First-principles data

the aqueous reaction Cl2 + GeH2(SiH3)2 → SiH3Cl + GeH2Cl(SiH3), undissociated molecules at 1 mol/L in pure water, no explicit solvent by r²SCAN-D4/SMD//B3LYP-D4 (remark: checked against only a few measurements) -> Gibbs free energy change for the reaction at 25 °C -323.8 kJ/mol
conversion of HF + P(O)(OH)₂(OB(OH)₂) to H₃PO₄ + BF(OH)₂ in water, un-ionized molecules at 1 M in pure water, without explicit solvation by r²SCAN-D4/SMD//B3LYP-D4 (remark: ωB97M-V favors borates' fluorination far too much, to judge by measurements; the continuum hydrates HF too weakly) -> Gibbs free energy change for the reaction at 25 °C -34.8 kJ/mol
the aqueous reaction HF + GeF(GeH3)3 → GeF2(GeH3)2 + GeH4, undissociated molecules at 1 mol/L in pure water, no explicit solvent by LC-ωPBE-D3(BJ)/SMD//B3LYP-D4 (remark: checked against only a few measurements; the continuum hydrates HF too weakly) -> Gibbs free energy change for the reaction at 25 °C -34.6 kJ/mol
reaction H₂O + Ge(OH)(GeH₃)(SiH₃)₂ → GeH₄ + Ge(OH)₂(SiH₃)₂ in aqueous solution, un-ionized molecules at 1 M in pure water, without explicit solvation by PBE0-D3(BJ)/SMD//B3LYP-D4 (remark: checked against only a few measurements) -> Gibbs free energy change for the reaction at 25 °C 5.2 kJ/mol
the aqueous reaction HOOCCOOH + In(OH)2(OIn(OH)2(H2O))(H2O) → In(OH)2(OC(O)(C(O)(OH)))(H2O) + In(OH)3(H2O), undissociated molecules at 1 mol/L in pure water, no explicit solvent by ωB97M-V/SMD//B3LYP-D4 (remark: checked against only a few measurements) -> Gibbs free energy change for the reaction at 25 °C -10.2 kJ/mol, change in electronic energy on reaction 7.6 kJ/mol
reaction HF + Si(OH)₃(NHSiF₃) → SiF₃(NH₂) + SiF(OH)₃ in aqueous solution, un-ionized molecules at 1 M in pure water, without explicit solvation by ωB97M-V/SMD//B3LYP-D4 (remark: checked against only a few measurements; the continuum hydrates HF too weakly) -> Gibbs free energy change for the reaction at 25 °C -78.7 kJ/mol, change in electronic energy on reaction -66.1 kJ/mol
the aqueous reaction Si(OH)3(OCH2CH3) + HF → CH3CH2OH + SiF(OH)3, undissociated molecules at 1 mol/L in pure water, no explicit solvent by r²SCAN-D4/SMD//B3LYP-D4 (remark: checked against only a few measurements; the continuum hydrates HF too weakly) -> Gibbs free energy change for the reaction at 25 °C -46.6 kJ/mol
reaction CH₃C(O)OOH + SiH(OH)(PH₂)(SiH₃) → CH₃COOH + Si(OH)₂(PH₂)(SiH₃) in aqueous solution, un-ionized molecules at 1 M in pure water, without explicit solvation by LC-ωPBE-D3(BJ)/SMD//B3LYP-D4 (remark: checked against only a few measurements) -> Gibbs free energy change for the reaction at 25 °C -441.5 kJ/mol
reaction Si(OH)₂(OSiH₃)(CH₂CH₂CH₃) + H₂O → Si(OH)₃(CH₂CH₂CH₃) + SiH₃(OH) in aqueous solution, un-ionized molecules at 1 M in pure water, without explicit solvation by LC-ωPBE-D3(BJ)/SMD//B3LYP-D4 (remark: checked against only a few measurements) -> Gibbs free energy change for the reaction at 25 °C 9.1 kJ/mol
reaction H₂O₂ + SiH(OSiH₃)₃ → H₂O + Si(OH)(OSiH₃)₃ in aqueous solution, un-ionized molecules at 1 M in pure water, without explicit solvation by r²SCAN-D4/SMD//B3LYP-D4 (remark: checked against only a few measurements) -> Gibbs free energy change for the reaction at 25 °C -441.3 kJ/mol
formation of [InCl(OH)₃]⁻ and NH₃ from [In(OH)₃(NH₂)]⁻ and HCl in aqueous solution, un-ionized molecules at 1 M in pure water, without explicit solvation by r²SCAN-D4/SMD//B3LYP-D4 (remark: checked against only a few measurements) -> Gibbs free energy change for the reaction at 25 °C -146.5 kJ/mol
solution-phase reaction H₃PO₄ + In(OH)₂(NH₂)(H₂O) → NH₃ + P(O)(OH)₂(OIn(OH)₂(H₂O)) with water as the solvent, un-ionized molecules at 1 M in pure water, without explicit solvation by ωB97M-V/SMD//B3LYP-D4 (remark: checked against only a few measurements) -> Gibbs free energy change for the reaction at 25 °C -9.5 kJ/mol, change in electronic energy on reaction -28.3 kJ/mol
the aqueous reaction HF + In(OH)2(NHInF(OH)(H2O))(H2O) → In(OH)2(NH2)(H2O) + InF2(OH)(H2O), undissociated molecules at 1 mol/L in pure water, no explicit solvent by PBE0-D3(BJ)/SMD//B3LYP-D4 (remark: checked against only a few measurements; the continuum hydrates HF too weakly) -> Gibbs free energy change for the reaction at 25 °C -21.8 kJ/mol
reaction producing Si(OH)₄ plus YF(OH)₂(H₂O) from Y(OH)₂(OSi(OH)₃)(H₂O) and HF in aqueous medium, un-ionized molecules at 1 M in pure water, without explicit solvation by LC-ωPBE-D3(BJ)/SMD//B3LYP-D4 (remark: checked against only a few measurements; the continuum hydrates HF too weakly) -> Gibbs free energy change for the reaction at 25 °C -48.2 kJ/mol
aqueous reaction CH3COOH + Si(OH)3(OAl(OH)2(H2O)) → Al(OH)2(OC(O)(CH3))(H2O) + Si(OH)4, un-ionized molecules at 1 M in pure water, without explicit solvation by ωB97M-V/SMD//B3LYP-D4 (remark: checked against only a few measurements) -> Gibbs free energy change for the reaction at 25 °C 7.2 kJ/mol, change in electronic energy on reaction 11.3 kJ/mol
aqueous reaction H4F2O3Si3 (SMILES F[Si]1(F)O[SiH2]O[SiH2]O1) + H3PO4 → SiF2(OP(O)(OH)2)(OSiH2OSiH2OH), un-ionized molecules at 1 M in pure water, without explicit solvation by PBE0-D3(BJ)/SMD//B3LYP-D4 (remark: checked against only a few measurements) -> Gibbs free energy change for the reaction at 25 °C 8.0 kJ/mol